Simulation summary

r2SCAN+rVV10 gives Fe_3/α-cristobalite SiO₂(101) with 4.9 single Si–OH groups per nm² (remark: this method missed its lab check; reactions weren't searched for, so a lower one may exist) an energy of a form that breaks surface bonds, relative to the lowest intact form of -1.50 eV.